First-principles data

Crystal; Symmetry; Functional; Result; observed
CsFe2F7; Pmma; r²SCAN+U; "crystallographic density Dx 4.00 g/cc; energy above the convex hull of competing phases 4 meV atom⁻¹"; -
Na2C2; Cmce; DFT (r2SCAN); formation energy 0.1 eV per atom; Na2C2 (I41/acd): formation enthalpy 17.2 kJ/mol
schiavinatoite (NbBO4); -; DFT (r2SCAN); "crystallographic density Dx 5.23 g/cc; energy above the convex hull of competing phases -53 meV atom⁻¹; cohesive energy of the solid 6.80 eV per atom"; density 5.27 g/cm³ (zircon type, X-ray density)
Cs2GdMn(CN)6; Fm-3m; DFT (r2SCAN); cell volume per atom 20 A^3/atom; -
TiPdIn; P63/mmc; DFT (PBE); cell volume per atom 18 A^3/atom; -
tetragonal Na3SbS4; P-421c; DFT (PBE); "crystallographic density Dx 2.74 g/cc; energy above the convex hull of competing phases 4 meV atom⁻¹; cohesive energy of the solid 3.05 eV per atom"; -
K2HfI6; Fm-3m; r²SCAN+rVV10; cell volume per atom 41 A^3/atom; -
Ho3Ag2F11; Pm; DFT (r2SCAN); crystallographic density Dx 6.77 g/cc; -